{"compound": "NiCl₂(101̄4) facet", "system": "ligand transfer Cl* + Zn(CH3)2 → CH3* + ZnCl(CH3), which hands CH3 to a top Ni atom (originally bonded to 5 Cl), 1.44 nm² supercell", "method": "r²SCAN+rVV10", "ZPE correction to the adsorption energy before reaction [eV]": 0.03}